monoclinic AsP3 (Cm, monoclinic); rSCAN (remark: doubtful: it includes the strain energy of another functional's geometry); mixing energy relative to P and As in the Cmce structure: 28.73 meV atom⁻¹
AsP (Cmc21); PET-OMAD-S (machine-learned potential) (remark: doubtful: it includes the strain energy of another functional's geometry); mixing energy relative to P and As in the Cmce structure: 43.31 meV atom⁻¹
monoclinic As3P (Cm, monoclinic); LDA (remark: doubtful: it includes the strain energy of another functional's geometry); mixing energy relative to P and As in the Cmce structure: 27.24 meV atom⁻¹